First-principles data

Q: What does DFT (PBE) give for a neutral silicon-on-germanium antisite defect (Si_{Ge}) in trigonal GeSiCSn (P3m1) (36-atom cell, from the pure elements)?
A: The defect formation enthalpy ΔHf is -0.10 eV.

Q: What does DFT (PBEsol) give for Zn substituting for Al in B2 NiAl (Pm-3m) (1 in 16)?
A: The substitution energy is 0.81 eV.